DFT results

crystal, symmetry, case, functional, remark, computed energy band gap [eV], experimental value
Sn2NiF6, "P-3, no. 147", "2D sheet, 2 layers", HISS, -, 5.5, -
EuAl2Ge2, "P-3m1, no. 164", "(11-20) facet, 8.4 Å film", HSE06, doubtful, 0.3, -
germanium(II) telluride, "P3m1, no. 156", -, LDA, -, 0.0, "GeTe (R3m): optical gap 0.8 eV (crystalline, approximate absorption edge, probably Burstein-shifted above the true gap)"
Mg2AuAg, -, "(110)-oriented slab, about 9 Å thick", HSE06, -, 0.0, -
Ta2W2MoS10, "Cm, no. 8", -, HSE06+D3(BJ), -, 0.0, -
MgAg8Sn2, "C2/m, no. 12", -, PBEsol, -, 0.0, -
platinum, -, "(111)-oriented slab, about 9 Å thick, with Co for the outermost Pt", r2SCAN, -, 0.0, -
PtCu4, "I4/m, no. 87", "(0 0 1) facet, 7.4 Å film", HSE06, -, 0.0, -
YInBi2, -, "(110)-oriented slab, about 9 Å thick, with Sc for the outermost Y", r2SCAN, -, 0.0, -
SnPtS2Te2, "Imm2, no. 44", -, HSE06, doubtful, 0.2, -
ordered Ba0.75Ca0.25Te, "Cmmm, no. 65", -, M06, -, 2.9, -
BaMg2FeH8, P-3m1, -, HISS, -, 4.4, -
Ru2CuAl3, Pmma, -, HSE12s, -, 0.0, -
Hf2Fe3Sn, P63/mmc, "(10-10) surface, 13.1 Å film", PBEsol, -, 0.0, -
V3C, "Pnma, no. 62", -, HISS, -, 0.0, -
BaAg2GaGe, P4/nmm, -, HSE06, -, 0.0, -
Ir5Rh, "Amm2, no. 38", "(1 1 0) facet, 5.8 Å film", HSE06, -, 0.0, -
BaLaPd2Ga2, P-3m1, "(11-20) surface, 4.5 Å film", HSE06, -, 0.0, -
Sc4RhGa3, -, "(110)-oriented slab, about 9 Å thick", HSE06, -, 0.0, -
Ca2GeS4, "Fddd, no. 70", "(0 0 1) facet, 3.8 Å film", HSE06, -, 3.5, -
ordered FeNi6Al0.5Ga0.5, "I4/mmm, no. 139", -, PBEsol+DMFT, -, 0.0, -
Zr2TaRh, "P4/mmm, no. 123", "(1 1 0) facet, 4.6 Å film", vdW-DF3-opt2, -, 0.0, -
In5Sb3S3, Pmm2, -, HSE06, -, 0.5, -
Ag2CuAl, "P4mm, no. 99", -, r2SCAN-L, -, 0.0, -
Sr2AgZn, P4/mmm, -, HSE12, -, 0.0, -
Sr2MgBi2, Cmc21, "(110) surface, 9.4 Å film", PBEsol, -, 0.5, -
TaTi2Fe, Ama2, -, HISS, -, 0.0, -
AgInHfS3, "Cmcm, no. 63", -, HSE06, -, 1.3, -
niobium(IV) telluride, "P63/mmc, no. 194", "2D sheet, 3 layers", HISS, -, 0.0, "bulk NbTe2 (phase not stated): band gap 0 eV (metallic, no gap)"
InGa4AlP4Sb2, Cm, -, evGW0@r2SCAN, -, 0.8, -
Ti4IrAu, "P4/mmm, no. 123", -, r2SCAN+SOC, -, 0.0, -
CaRuRhC2, I-4m2, -, rev-vdW-DF2, -, 0.0, -